Simulation summary

Hf2ZrPt3Al3 (space group Amm2) / LDA (VWN) (remark: doubtful: the cells may differ in a second way, such as a distortion that only some of them made, so their differences needn't come from the stated change) / density of states within about 0.4 eV of the Fermi level 0.607 states/eV per atom
rhombohedral NaAcTe2 (space group R-3m, rhombohedral), point defect V_Na[0], cell size N_atoms = 28 / DFT-r2SCAN / mean outward shift of the defect site's first shell of neighbours 0.064 Å / largest shift of a host atom 0.076 Å
ZrFeNiPd3 (space group R3m) / EAM (force field) (remark: doubtful: the cell and its end members may not have kept one structure) / energy of mixing from ZrFeNi4 and ZrFePd4 in the F-43m structure 34.54 meV/atom
SrMg2InGe (space group I4mm), (100) surface, 9.1 Å film / DFT (LDA) / calculated band gap 0.00 eV
orthorhombic Zn3SSeTe(100) surface (space group Imm2, orthorhombic), 8.1-Å-thick slab / DFT-r2SCAN / electron affinity 3.53 eV
monoclinic WMo2ReSe8 (space group Pm, monoclinic) / HSE06+D3(BJ) / calculated band gap 0.00 eV
triclinic Fe2Co3NiPd2 (space group P-1, triclinic) / DFT-PBEsol / mean distance from Pd to its 12 nearest neighbours 2.565 Å
tetragonal La2RuPt3As4 (space group P-4m2, tetragonal), point defect V_La[0], pure-element reservoirs, 30-atom supercell / DFT-HSE06 (remark: doubtful: it includes the strain energy of another functional's geometry) / formation energy 4.68 eV
monoclinic Y3Cu4Si2(110) surface (space group C2/m, monoclinic), 7.6-Å-thick slab / MS1 / work function 3.83 eV
orthorhombic Ta3Nb2Pt (space group Cmmm, orthorhombic) / DFT-PBEsol (remark: doubtful: the cell and its end members may not have kept one structure) / energy of mixing from Nb5Pt and Ta5Pt in the Cmmm structure -23.30 meV/atom
cubic BaSnO3, point defect Er_Ba, 1 in every 8 substituted / MS-B86bl (remark: doubtful) / net spin moment of the cell 2.568 μB / largest spin moment on one atom 2.563 μB
tetragonal Cs2N3Br(100) surface (space group P4/mbm, tetragonal), 6.3-Å-thick slab / HSEsol (remark: doubtful: it includes the strain energy of another functional's geometry) / surface energy 0.15 J/m2
PdAu6In2 (space group C2/m) / TM (remark: doubtful: it includes the strain energy of another functional's geometry) / formation energy -0.20 eV/atom
monoclinic Rb2CaSn2Se4(010) surface (space group C2/m, monoclinic), 8.3-Å-thick slab / HSE12s / electron affinity 2.77 eV
tetragonal BaMnFeAs2 (space group I-4m2, tetragonal), point defect Cd_Mn, 1 in every 5 substituted / DFT-r2SCAN (remark: doubtful) / substitution energy 0.53 eV
CdCN2 (space group R-3m), Zr substituting for Cd, 1 in 8 / PET-OMAD-S (machine-learned potential) / substitution energy -3.07 eV